DFT results

1. GaN (P6_3mc), lattice N atom given an initial recoil energy, wurtzite structure, bonded to 4 Ga, 192-atom cell at 0 K, kicked along [-0.79 -0.21 1 -0.34], 40° from pointing at a bonded neighbour, on a line that passes 1.2 Å from the Ga atom 1.5 Å ahead, one trajectory after a recoil of 42.8 eV: r2SCAN molecular dynamics final N_vac(Ga) 0.00, final N_vac(N) 1, number of displaced atoms remaining (interstitial, off-site or antisite) 2, number of replacement atoms (excluding antisites) 1, final displacement of the primary knock-on atom 3.1 Å